Computed values

Co<sub>2</sub>Se<sub>2</sub>BrCl in P-1
functional: r²SCANh
remark: doubtful: it includes the strain energy of another functional's geometry
mixing energy relative to CoSeBr and CoSeCl in the C2/m structure: 0.737 meV per atom

Co4Se4BrCl3 in P1
functional: rev-vdW-DF2
remark: doubtful: it includes the strain energy of another functional's geometry
mixing energy relative to CoSeBr and CoSeCl in the C2/m structure: 1.854 meV per atom